{"formula": "ordered Sn₀.₅Si₀.₅O₂", "sg": "Pc", "xc": "DFT (PBEsol)", "hole conductivity effective mass (directional harmonic mean) [m_0]": 3.361}
{"formula": "PtCuAl₃", "sg": "P3̄m1", "case": "neutral point defect V_{Cu}, relative to the pure elements, supercell of 30 atoms", "xc": "SevenNet-0 (machine-learned potential)", "formation energy E_f [eV]": 0.6}
{"formula": "cubic CaTiO₃", "case": "neutral point defect Ti_{Ca}, 40 atoms per supercell", "lab value": "undoped CaTiO3 (perovskite, Pnma): band gap = 3.5 eV (approximate)", "xc": "DFT (PBE)", "theoretical largest energy gap near the Fermi level [eV]": 1.744, "theoretical E_gap (HOMO-LUMO) [eV]": 0.000}
{"formula": "α-ZnP₂ (001) surface", "case": "9.2 Å thick film", "xc": "DFT (PBE)", "remark": "doubtful: it includes the strain energy of another functional's geometry", "specific surface energy [J m-2]": 0.5}
{"formula": "orthorhombic tridymite (SiO₂)", "sg": "C222₁", "case": "(110) surface, 4.4 Å thick film", "lab value": "bulk SiO2 (phase not stated): band gap = 9.0 eV (indirect)", "xc": "DFT (PBEsol)", "theoretical bandgap [eV]": 5.5}
{"formula": "zinc blende ZnS", "lab value": "bulk modulus = 75.2 GPa (sphalerite, isotropic polycrystal average)", "xc": "SevenNet-0 (machine-learned potential)", "bulk modulus B [GPa]": 71}
{"formula": "TaSi3C2Ge2", "sg": "Pm", "xc": "r2SCAN meta-GGA", "DOS near E_F (about ±0.4 eV) [states/eV per atom]": 0.191}
{"formula": "Mg₃P₂ (112̄0) surface", "sg": "P3̄m1", "case": "10.3 Å thick film", "xc": "PBEsol+D3", "E_vac − E_CBM [eV]": 3.4}